According to r²SCAN+rVV10, Br<sub>7</sub>MoTc (P2<sub>1</sub>/m) has a ΔE<sub>f</sub> of -0.65 eV per atom.